InGaS2, sheet; LDA; computed energy gap 2.02 eV
W3MoS8, 2D slab, uniaxially strained in-plane by +1%, normal to a shortest lattice vector; HSE06@PBE; computed energy gap 2.34 eV
In4GaAlAs6 (P3m1), +2.4% biaxial strain in the (0001) plane; SCAN; computed energy gap 0.19 eV
SnSi3 (R3m, #160); HSE06@PBE; computed energy gap 0.63 eV
Sc2O3 (scandium(III) oxide) (R-3c, #167), uniaxial [1-100] strain of -3%, laterally clamped; HSE03; computed energy gap 5.85 eV; vs observed: unstrained Sc2O3 (bixbyite, Ia-3): band gap 6.3 eV
CdMgSSe (P3m1, #156); GW (G0W0@PBE); computed energy gap 2.54 eV
InAlBi2 (R3m), -0.8% biaxial strain in the (0001) plane; PBEsol; computed energy gap 0.00 eV
GeS (germanium(II) sulfide), 2D slab, same cell size and shape as GeSe; HSE06; computed energy gap 2.41 eV
Cd3PBi (Cmme, #67), at 1 GPa; PBE; computed energy gap 0.00 eV
4H-zinc(II) selenide; HSE06@PBE; computed energy gap 2.33 eV; vs observed: ZnSe (cubic, F-43m): band gap 2.6 eV
KBC7 (Amm2, #38); HSE06@PBE; computed energy gap 0.67 eV
Zn2SeTe (P1, #1); HSE06@PBE; computed energy gap 1.84 eV; vs observed: ZnSe0.5Te0.5 (alloy, F-43m): band gap 2.12 eV